DFT results

| Compound | Case | Functional | Remark | Specific resistance [fΩ m²] | Mean electron reflection probability [%] | Landauer conductance per area [×10¹⁵ S/m²] |
|---|---|---|---|---|---|---|
| junction of two bcc Mo(110) electrodes separated by Cl at 3.6 atoms per nm² | from bottom to top, no twist between close-packed directions | r²SCAN + Landauer transport | this method missed its lab check on sharp joins of pure metals; an idealized interface | 0.645 | 42.7 | 0.6629 |